hexagonal Ta2AlC in P63/mmc, No. 194, vacancy-mediated Mn diffusion, on the Al sublattice, in a pair with one Al vacancy | r²SCAN | magnetic moment of Mn (in the lowest state): 3.80 μB | relaxation volume (in the lowest state): 0.8 Å³ | shortest Mn-Ta distance (in the lowest state): 2.86 Å | shortest Mn-Al distance (in the lowest state): 3.01 Å
cubic Mo in Im-3m, No. 229, Mn_Mo–Mn_Mo defect pair, 108-site supercell, 2.78 Å apart, on lattice sites 2.73 Å apart, sharing no host neighbours, parallel moments | r²SCAN (remark: the functionals find different magnetic states; this functional magnetizes the host in some of these cells, perhaps spuriously) | magnetic moment of Mn: 3.42 μB